DFT results

Q: What does r2SCAN give for Mo substituting for V in Ca2VIr3 in P63/mmc (1 in 6)?
A: The unit-cell parameter a is 5.534 angstrom, the cell length c is 7.967 angstrom, the average distance from the impurity site to the 6 nearest atoms is 2.600 angstrom and the volumetric strain based on volume per atom is 0.573 %.